Calculated properties

crystal & space group & case & method & remark & result \\
\hline
pre-abstraction complex for In(CH$_3$)$_3$ + NH$_2$ → In(CH$_2$)(CH$_3$)$_2$ + NH$_3$ (gas phase) & - & multiplicity: doublet & ωB97X-D3(BJ) & - & entropy relative to the separated reactants at 298 K and 1 bar -124.0 J/(mol K); d(In–N) of the additional bond between the reactants 2.04 angstrom; Mayer bond order of the additional In–N bond between the two reactants 1.02; sum of Hirshfeld charges on the atoms of the first reactant 0.27 e; net spin population on the first reactant fragment 0.97 \\
clean GaN(10$\bar{1}$0) & - & band of the umbrella of CH3 bonded to N (mixed with the antisymmetric deformation of CH3 bonded to N; 7 modes per cell) at the reacting site after the step Hf(NMe2)4 → Hf(NMe2)3* + NMe2*, lateral cell size 1.0 nm² & DFT-PBEsol & not checked against measurements; the product may have lower forms & I$_{IR}$ per cell (E ⊥ surface) 1.6 km/mol \\
hafnium zirconate (HfZrO$_4$) & No. 7 & $\mathrm{H_{i}}$-$\mathrm{Ta_{Hf}}$ pair, net magnetization 0 μB (q = -2), 1 μB (q = -3) & DFT-HSE06 & such barriers missed their lab check, and real ones can be far lower & classical thermal barrier for electron capture from the 1D configuration-coordinate model, starting charge state -2 0.02 eV; ΔE$_b$ for e⁻ capture (Marcus), initial charge state -2 0.03 eV \\
6-cation-layer rutile (P42/mnm) SnO$_2$(100) slab in vacuum & - & 2×1 slab model with a 30 Å² cross section, 3 HF added to each of its two faces & PBEsol on r2SCAN+rVV10 geometries & not checked against measurements; some molecules are loosely bound and turn easily; sensitive to the arrangement of H & magnitude of the vacuum potential step across the slab 0.00 eV \\